First-principles data

Au1 Cu1 F5 (C2/c, no. 15)
functional: HSE06 hybrid DFT
high-frequency dielectric constant: 2.78
RI: 1.67
refractive index anisotropy (Δn): 0.226
below-gap reflectance: 0.062
electronic polarizability αe: 8.09 Å³ per formula unit

Ca2TiO4 (Fddd)
functional: r2SCAN meta-GGA
high-frequency dielectric constant: 3.39
ionic dielectric constant ε_ion: 6.57
RI: 1.84
refractive index anisotropy (Δn): 0.057
below-gap reflectance: 0.088
electronic polarizability αe: 10.6 Å³ per formula unit

As1 Cu3 O6 (Cmc2_1, no. 36)
functional: r2SCAN and HSE06
high-frequency dielectric constant: 4.35
ionic dielectric constant ε_ion: 5.86
RI: 2.09
refractive index anisotropy (Δn): 0.466
below-gap reflectance: 0.124
electronic polarizability αe: 15.3 Å³ per formula unit

Cd1 O3 Zn2 (Cc, no. 9)
functional: r2SCAN meta-GGA
high-frequency dielectric constant: 5.57
ionic dielectric constant ε_ion: 5.19
RI: 2.36
refractive index anisotropy (Δn): 0.030
below-gap reflectance: 0.164
electronic polarizability αe: 11.3 Å³ per formula unit

Mg(H2PO4)2·2H2O (P2_1/c, no. 14)
functional: r2SCAN and r2SCAN+rVV10
high-frequency dielectric constant: 2.38
ionic dielectric constant ε_ion: 2.69
RI: 1.54
refractive index anisotropy (Δn): 0.055
below-gap reflectance: 0.046
electronic polarizability αe: 13.8 Å³ per formula unit

Ba2 Cu2 La2 O11 Ti2 (P4/mmm, no. 123)
functional: HSE06 hybrid DFT
high-frequency dielectric constant: 5.00
RI: 2.24
refractive index anisotropy (Δn): 0.120
below-gap reflectance: 0.146
electronic polarizability αe: 33.4 Å³ per formula unit

LaAlO3 (Cmcm)
functional: r2SCAN meta-GGA
high-frequency dielectric constant: 3.35
ionic dielectric constant ε_ion: 10.2
RI: 1.83
refractive index anisotropy (Δn): 0.014
below-gap reflectance: 0.086
electronic polarizability αe: 7.76 Å³ per formula unit
measured: LaAlO3 (phase not stated): electronic permittivity 4, refractive index 4.98 (at 299792 nm, at 1 THz)

C1 Ho2 N2 O2 (P-3m1, no. 164)
functional: r2SCAN meta-GGA
high-frequency dielectric constant: 3.82
ionic dielectric constant ε_ion: 6.95
RI: 1.95
refractive index anisotropy (Δn): 0.291
below-gap reflectance: 0.104
electronic polarizability αe: 11.0 Å³ per formula unit

Be1 Te2 Zn1 (Pmn2_1, no. 31)
functional: HSE06 hybrid DFT
high-frequency dielectric constant: 7.10
RI: 2.66
refractive index anisotropy (Δn): 0.027
below-gap reflectance: 0.206
electronic polarizability αe: 16.1 Å³ per formula unit

Cs2EuNb6Br18 (R-3)
functional: PBEsol+U
high-frequency dielectric constant: 5.14
ionic dielectric constant ε_ion: 2.86
RI: 2.27
refractive index anisotropy (Δn): 0.014
below-gap reflectance: 0.150
electronic polarizability αe: 108 Å³ per formula unit

CaLaGa3O7 (Cmm2)
functional: r2SCAN meta-GGA
remark: has imaginary modes
high-frequency dielectric constant: 3.46
RI: 1.86
refractive index anisotropy (Δn): 0.048
below-gap reflectance: 0.090
electronic polarizability αe: 17.9 Å³ per formula unit
largest ωLO among the polar modes: 807 1/cm

Ag1 Ca2 S4 Sb1 (Fmm2, no. 42)
functional: HSE06 hybrid DFT
high-frequency dielectric constant: 7.42
RI: 2.72
refractive index anisotropy (Δn): 0.254
below-gap reflectance: 0.214
electronic polarizability αe: 29.8 Å³ per formula unit